DFT (r2SCAN) predicts that missing O atom near the interface of amorphous HfO₂ with amorphous Al₂O₃ (a-HfO₂ side, 4.1 Å from interface 2, site with 3 Hf nearest neighbors) (remark: one site in one model; shallow levels aren't counted; a lower structure may be missing) has a stable charge state q at EF = EV (amorphous HfO₂) of 2 e and a stable charge state with the Fermi level at the conduction band minimum of a-HfO₂ of 0.00 e. HISS gives missing O atom near the interface of amorphous HfO₂ with amorphous SiO₂ (a-HfO₂ side, 2.7 Å from interface 1, site with 3 Hf nearest neighbors) (remark: one site in one model; shallow levels aren't counted; includes a wider rearrangement of the stack; a lower structure may be missing) a stable charge state q at EF = EV (amorphous HfO₂) of 2 e and a stable charge state with the Fermi level at the conduction band minimum of a-HfO₂ of 0.00 e.